Computed values

CeCuOSe (space group P4/nmm) / DFT-r2SCAN / μ_Ce 0.92 Bohr magnetons
C12H12Cl2N2Pt (space group C2/c) / r2SCAN+rVV10 shifted to the HSE06 gap / direct optical absorption onset E_onset at 1 μm⁻¹ 3.32 eV / computed onset energy in excess of the band gap Eg 0.05 eV / direct optical absorption onset E_onset at 10 μm⁻¹ 3.41 eV / α at 589 nm (direct transitions only) 0.00 per μm / ideal PCE at 0.5 μm absorber thickness (direct transitions only) 2.2 %
CaNi2Si (space group Cmcm) / DFT-r2SCAN / plasma energy ħω_p 4.36 eV / rms Fermi velocity ⟨v_F²⟩^(1/2) 5.79 ×10⁵ m/s / ρ·λ 15.9 ×10⁻¹⁶ Ω m² / plasma frequency along the direction where it is lowest 1.62 eV / largest principal value of ωp 5.35 eV / figure of merit ρλ along the optimal transport axis 10.6 ×10⁻¹⁶ Ω m²
C24H28I2N4Pd (space group P-1) / r2SCAN+rVV10 / atomic volume 10.6 Å^3/atom
C12H6Br4O4S (space group C2/c) / r2SCAN+rVV10 / effective hole mass 9° away from the [101] direction 1.4 m0 / mh* (23° from c) 8.1 m0
HfNi6Ge4 (space group P-6m2) / DFT-r2SCAN / mean Hf Bader volume 14.1 Å³ / mean Ni Bader volume 11.9 Å³ / mean Ge Bader volume 14.3 Å³
Cr3Ir7 (space group C2/m) / DFT-r2SCAN / ⟨q_Bader⟩(Cr) 1.08 e / ⟨q_Bader⟩(Ir) -0.46 e
Sr2Pd6SiSb (space group C2/m) / DFT-r2SCAN / unscreened free-carrier plasma energy ħω_p 3.04 eV / smallest principal value of unscreened ħω_p 2.48 eV / lowest-energy plasmon 10.00 eV / solar absorptivity of the opaque material 47 % / luminous transmittance T_lum for a 10 nm thin film 28 % / width of the hyperbolic region 0.00 eV
Sr3RhCmO6 (space group R-3c) / DFT-HSE06 / computed Eg (direct) 3.82 eV / computed band gap including spin-orbit coupling 3.64 eV
Mg2CrPd8 (space group C2/m) / DFT-r2SCAN / atomic volume 15.1 Å^3/atom
BaMnAgAs2 (space group I-4m2) / r2SCAN + spin-orbit coupling / magnetic anisotropy constant K -0.29 MJ/m³ / magnetocrystalline anisotropy (MCA) -0.22 meV per magnetic atom / spin magnetization 0.39 T
ScAuIn2 (space group I4/mmm) / DFT-r2SCAN / Sc 3d PDOS at EF (states/eV/Sc atom) 0.54 / Au 5d PDOS at EF (states/eV/Au atom) 0.065 / In 5s PDOS at EF (states/eV/In atom) 0.074 / In 5p PDOS at EF (states/eV/In atom) 0.22
ZrNbSi (space group P4/nmm) / DFT-r2SCAN / unscreened free-carrier plasma energy ħω_p 4.24 eV / smallest principal value of unscreened ħω_p 2.97 eV / lowest-energy plasmon 18.09 eV / solar absorptivity of the opaque material 43 % / luminous transmittance T_lum for a 10 nm thin film 22 % / width of the hyperbolic region 0.00 eV
Sc2Pd8Te (space group P4/mmm) / DFT-r2SCAN / atomic volume 16.7 Å^3/atom
antiperovskite La3InO (space group Pm-3m) / r2SCAN+rVV10 (remark: metallic, and in good metals electrons carry most of the heat) / electronic thermal conductivity at 300 K from the Wiedemann–Franz law (r2SCAN) 29 W/mK / B/G ratio 1.75 / longitudinal wave speed cL 4.28 km/s / transverse elastic wave velocity vt 2.43 km/s / Debye velocity 2.71 km/s / TD 272 K / κ_min 0.58 W/mK
Sr2AgF8 (space group Immm) / DFT-r2SCAN / ⟨q_Bader⟩(Ag) 1.54 e / ⟨q_Bader⟩(Sr) 1.74 e / ⟨q_Bader⟩(F) -0.63 e
CaAsS3 (space group P2_1/c) / DFT-r2SCAN / electron density-of-states effective mass 2.4 m0 / effective density of states in the conduction band at 300 K 9.2e+19 cm⁻³ / ΔE to next CB 0.11 eV / hole mass 2.6 m0 / mdh* 7.3 m0 / NV (300 K) 5e+20 cm⁻³
CaY2RhO6 (space group P21/c) / r2SCAN shifted to the HSE06 gap / computed onset energy in excess of the band gap Eg 0.14 eV / direct optical absorption onset E_onset at 10 μm⁻¹ 1.87 eV / α at 589 nm (direct transitions only) 33 per μm / ideal PCE at 0.5 μm absorber thickness (direct transitions only) 18.6 %
ScMgPdAg (space group F-43m) / DFT-r2SCAN / lightness in the CIE L*a*b* color space 73 / CIELAB a* 8 / b* 8 / C* 11
AlP3N3HBr4Cl6 (space group P-1) / r2SCAN+rVV10 / enthalpy of formation -0.85 eV/atom
Sr5Al2Bi6 (space group Pbam) / r2SCAN+rVV10 / atomic volume 34.4 Å^3/atom
Ta6PdAu (space group Pm-3) / DFT-r2SCAN / computed energy gap 0.00 eV
YPd4Ga6 (space group P-6m2) / DFT-r2SCAN / volume-normalized absorption cross section of a small nanosphere in water (400–700 nm) 20 μm²/μm³ / volume-normalized absorption cross section of a small nanosphere in water (700–1350 nm) 3.4 μm²/μm³
NaAg3Cl4 (space group I-42m) / r2SCAN+rVV10 / number of electrons in occupied 4d states per Ag atom 9.9 / Ag 4d-band center vs. VBM (occupied states) -2.21 eV / number of electrons in occupied 3p states per Cl atom 5.6 / Cl 3p-band center vs. VBM (occupied states) -3.12 eV